{"formula": "L10 FePd", "sg": "P4/mmm", "expt.": "FePd (disordered fcc, Fm-3m): saturation moment per atom 1.5 μB (298 K, atomically disordered)", "xc": "LDA", "magnetization M [Bohr magnetons per atom]": 1.55}
{"formula": "rutile-type FeF2", "case": "+2% equibiaxial strain in (001), other strain components zero", "expt.": "FeF2 (amorphous): saturation moment per atom 1.3 μB (film, approximate; saturated at high field, below 21 K, magnetization)", "xc": "WC", "magnetization M [Bohr magnetons per atom]": 0.00}
{"formula": "MoVO5", "sg": "P4/n", "case": "applied [001]–[110] shear of +2.4%", "xc": "PBEsol", "remark": "doubtful: the cells may differ in a second way, such as a distortion that only some of them made, so their differences needn't come from the stated change", "magnetization M [Bohr magnetons per atom]": 0.09}
{"formula": "HfFeCsF7", "sg": "Cmcm", "xc": "PBE+U", "magnetization M [Bohr magnetons per atom]": 0.40}
{"formula": "SnCrAg2O5", "sg": "P1", "xc": "PBE+U", "magnetization M [Bohr magnetons per atom]": 0.22}
{"formula": "Al8Mn4La", "sg": "I4/mmm", "xc": "LDA", "magnetization M [Bohr magnetons per atom]": 0.70}
{"formula": "NiSnBr4", "case": "2D form", "xc": "r²SCAN", "magnetization M [Bohr magnetons per atom]": 0.33}
{"formula": "L12 Fe3Ge", "expt.": "saturation moment per atom 1.65 μB (cubic L1_2 (ε1), 0 K)", "xc": "PBE", "remark": "doubtful", "magnetization M [Bohr magnetons per atom]": 1.70}
{"formula": "NiVAs", "sg": "F-43m", "case": "constrained to the VNiSb lattice", "xc": "r²SCAN", "magnetization M [Bohr magnetons per atom]": 0.67}
{"formula": "Eu3SrO4", "sg": "Pm-3m", "xc": "r²SCAN", "magnetization M [Bohr magnetons per atom]": 2.62}
{"formula": "MoAl2", "sg": "Fm-3m", "xc": "LDA", "remark": "doubtful", "magnetization M [Bohr magnetons per atom]": 0.08}
{"formula": "LiFeNb2O6", "sg": "Pmm2", "case": "at 8 GPa", "xc": "HSE06", "magnetization M [Bohr magnetons per atom]": 0.31}
{"formula": "VBaO2S", "sg": "Pmm2", "case": "under uniaxial strain of +2.25% in the [010] direction", "xc": "PBEsol", "magnetization M [Bohr magnetons per atom]": 0.17}
{"formula": "MnS2", "sg": "Pa-3", "xc": "rev-vdW-DF2", "magnetization M [Bohr magnetons per atom]": 0.33}
{"formula": "MnCoTe2S2", "sg": "Pm", "case": "+2.4% biaxial strain in the (001) plane", "xc": "PBE", "remark": "doubtful", "magnetization M [Bohr magnetons per atom]": 0.31}
{"formula": "Mn2LiN2F2", "sg": "Cm", "case": "(001) in-plane biaxial strain of -0.5%", "xc": "PBE+U", "remark": "not the ground state", "magnetization M [Bohr magnetons per atom]": 1.00}
{"formula": "TiZnSnTe4", "sg": "R3m", "xc": "vdW-DF-C09", "magnetization M [Bohr magnetons per atom]": 0.03}
{"formula": "NiCo2Fe3", "sg": "P4/mmm", "xc": "PBE", "magnetization M [Bohr magnetons per atom]": 2.07}
{"formula": "PtRuMn2As2", "sg": "Pmn2_1", "xc": "optB88-vdW", "magnetization M [Bohr magnetons per atom]": 1.05}
{"formula": "Cs4IrPtF12", "sg": "P-3m1", "xc": "HSE06+D3(BJ)", "magnetization M [Bohr magnetons per atom]": 0.06}
{"formula": "Ni4Cr3MgO12", "sg": "Im-3", "xc": "PBE+U", "magnetization M [Bohr magnetons per atom]": 0.60}
{"formula": "Co2NiCu2", "sg": "P3m1", "xc": "r²SCAN", "magnetization M [Bohr magnetons per atom]": 0.85}
{"formula": "Fe", "sg": "Fm-3m", "expt.": "Fe (α, bcc): saturation moment per atom 2.2 μB (low temperature)", "xc": "SCAN", "remark": "doubtful", "magnetization M [Bohr magnetons per atom]": 2.79}
{"formula": "Sn2AlMn2In", "sg": "P4mm", "case": "(100)-layered antiferromagnetic order", "xc": "PBE", "magnetization M [Bohr magnetons per atom]": 0.00}